Computed values

With PBEsol on HSE06 geometries, we obtain for a vacancy on the Al sublattice (V_Al) in theta-aluminum oxide (charge -1, spin 1, on the Al site with 4 O at a mean 1.77 Å, about C2h symmetry, nucleus: Al with 6 O at 1.85 to 2.02 Å, 1.89 Å from the atom with the most spin, mean of 4 alike) a quadrupole coupling constant C_Q(²⁷Al) of 3.32 MHz and an integrated spin magnetization in the atom's Voronoi volume of -0.004 electrons.
With HSE06 hybrid DFT, we obtain for a N-on-Al antisite (N_Al) in aluminum nitride (AlN) (charge -3, spin 1/2, about C1 symmetry, nucleus: Al with 5 N at 1.83 to 2.17 Å, 1.97 Å from the atom with the most spin) a quadrupole coupling constant C_Q(²⁷Al) of -7.75 MHz, a η_EFG of 0.26, an integrated spin magnetization in the atom's Voronoi volume of 0.001 electrons, a N_s↑ − N_s↓ in the atom's PAW sphere of -0.002 electrons, an integrated p spin density inside the atomic PAW sphere of -0.003 electrons and a d contribution to the site's PAW-sphere spin magnetisation of 0.001 electrons.